Calculations on the second transition state in the aqueous cleavage of the Si-C bond of Si(OH)3-CH3 (a cluster model of a low-k organosilicate) by HF2⁻ (2 further explicit waters, etchant at 1 mol/L, associative path; at this point: Si-C breaks and H transfer) with ωB97M-V/SMD//B3LYP-D4 yield a Wiberg bond index (WBI) for the Si-C bond to the departing group of 0.36, a charge of the central Si in Knizia's intrinsic atomic orbital scheme of 1.88 e and an IAO partial charge of the leaving carbon atom of -0.95 e.
Calculations on a recoiling Te atom in Sb2Te3 (tetradymite structure, bonded to 3 Sb, 140-atom cell at 0 K, at r2SCAN+rVV10's lattice, kicked about 3° off [11-20], 42° from pointing at a bonded neighbour, on a line that passes 0.2 Å from the Te atom 4.3 Å ahead, one trajectory after a recoil of 8.29 eV) with RPBE on r2SCAN geometries (remark: not checked against measurements) yield an E_stored (relaxed defect configuration) of 2.14 eV.